Calculated properties

formula & system & functional & remark & result \\
\hline
gaseous SeOF3 & name: trifluorooxoselenium & ωB97X-D3(BJ) & - & zero-point energy 0.264 eV; lowest harmonic wavenumber 153 cm-1; highest harmonic wavenumber 1058 cm-1 \\
gaseous Fe(CO)3(CNMe)⁺ & doublet, cation of: tricarbonyl(methyl isocyanide)iron & ωB97X-D3(BJ) & a ground state's spin is unsure & zero-point energy 2.003 eV \\
gaseous AlMeI2 & name: diiodo(methyl)aluminium & ωB97X-D3(BJ) & - & zero-point energy 1.030 eV; highest harmonic wavenumber 3156 cm-1 \\
gaseous In(OMe)2⁻ & singlet, anion of: dimethoxoindium & ωB97X-D3(BJ) & - & zero-point energy 2.180 eV \\
gaseous VO(NH2)3 & name: triamidooxovanadium & ωB97X-D3(BJ) & - & zero-point energy 2.181 eV \\
gaseous SiCl2(CO)⁻ & doublet, anion of: carbonyldichlorosilicon & ωB97X-D3(BJ) & - & zero-point energy 0.252 eV; lowest harmonic wavenumber 26 cm-1; highest harmonic wavenumber 1863 cm-1 \\
gaseous ReO2F2⁻ & singlet, anion of: difluorodioxorhenium & ωB97X-D3(BJ) & - & zero-point energy 0.271 eV; lowest harmonic wavenumber 101 cm-1; highest harmonic wavenumber 1047 cm-1 \\
gaseous Rh(O)H & name: hydridooxorhodium & ωB97X-D3(BJ) & - & zero-point energy 0.219 eV \\
gaseous AlMe2(PH3)⁻ & singlet, anion of: dimethyl(phosphine)aluminium & ωB97X-D3(BJ) & - & zero-point energy 2.595 eV \\
gaseous GeH(OH)3⁺ & doublet, cation of: trihydroxygermane & ωB97X-D3(BJ) & - & zero-point energy 1.337 eV; lowest harmonic wavenumber 172 cm-1; highest harmonic wavenumber 3855 cm-1 \\
gaseous MoS2 & name: molybdenum disulfide & ωB97X-D3(BJ) & - & zero-point energy 0.084 eV \\
gaseous AsH2Me & name: methylarsine & ωB97X-D3(BJ) & - & zero-point energy 1.443 eV; lowest harmonic wavenumber 199 cm-1; highest harmonic wavenumber 3184 cm-1 \\
gaseous GeF4(PH3) & name: tetrafluoro(phosphine)germanium & ωB97X-D3(BJ) & - & zero-point energy 1.007 eV \\
gaseous 1,4-C6H4F2 & name: 1,4-difluorobenzene & ωB97X-D3(BJ) & - & zero-point energy 2.312 eV \\
gaseous Ru(CO)4(PMe3)⁻ & doublet, anion of: tetracarbonyl(trimethylphosphine)ruthenium & ωB97X-D3(BJ) & the ion is at best metastable & zero-point energy 3.993 eV \\
gaseous ZrMe(OMe)⁻ & doublet, anion of: methoxo(methyl)zirconium & ωB97X-D3(BJ) & - & zero-point energy 1.988 eV \\
gaseous Mo(PF3) & name: (trifluorophosphine)molybdenum & ωB97X-D3(BJ) & a ground state's spin is unsure & zero-point energy 0.263 eV; lowest harmonic wavenumber 60 cm-1; highest harmonic wavenumber 877 cm-1 \\
gaseous GaBr3⁺ & doublet, cation of: gallium tribromide & ωB97X-D3(BJ) & - & zero-point energy 0.074 eV \\
gaseous GeH3(NHMe) & name: (methylamino)germane & ωB97X-D3(BJ) & - & zero-point energy 2.125 eV \\
gaseous Ge(NMe2)2⁺ & doublet, cation of: bis(dimethylamido)germanium & ωB97X-D3(BJ) & - & zero-point energy 4.459 eV \\
gaseous Ru(Me-amd)(CO)2⁻ & singlet, anion of: dicarbonyl(N,N'-dimethylacetamidinato)ruthenium & ωB97X-D3(BJ) & - & zero-point energy 4.029 eV \\
gaseous BH2Et & name: ethylborane & ωB97X-D3(BJ) & - & zero-point energy 2.315 eV \\
gaseous EtNH2 & name: ethylamine & ωB97X-D3(BJ) & - & zero-point energy 2.540 eV \\
gaseous InMe2(OAc)⁻ & doublet, rearranged, anion of: (acetato)dimethylindium & ωB97X-D3(BJ) & - & zero-point energy 3.261 eV \\
gaseous Si(OH)(OEt)⁺ & doublet, cation of: ethoxo(hydroxo)silicon & ωB97X-D3(BJ) & - & zero-point energy 2.324 eV \\
gaseous ZrF(NMe2)⁺ & doublet, cation of: (dimethylamido)fluorozirconium & ωB97X-D3(BJ) & - & zero-point energy 2.278 eV \\
gaseous SiF2(OMe)⁺ & singlet, cation of: difluoro(methoxo)silicon & ωB97X-D3(BJ) & - & zero-point energy 1.357 eV; lowest harmonic wavenumber 93 cm-1; highest harmonic wavenumber 3234 cm-1 \\
gaseous P(SiH3)2⁻ & singlet, anion of: bis(silyl)phosphorus & ωB97X-D3(BJ) & - & zero-point energy 1.380 eV \\
gaseous AlPhCl & name: chloro(phenyl)aluminium & ωB97X-D3(BJ) & - & zero-point energy 2.530 eV \\
gaseous ReO3Me & name: methyltrioxorhenium & ωB97X-D3(BJ) & - & zero-point energy 1.268 eV; lowest harmonic wavenumber 170 cm-1; highest harmonic wavenumber 3177 cm-1 \\
gaseous SnF3(NH2)⁻ & doublet, anion of: amidotrifluorotin & ωB97X-D3(BJ) & - & zero-point energy 0.818 eV; lowest harmonic wavenumber 91 cm-1; highest harmonic wavenumber 3643 cm-1 \\
gaseous ZnCl(OPh)⁻ & doublet, anion of: chloro(phenoxo)zinc & ωB97X-D3(BJ) & - & zero-point energy 2.580 eV \\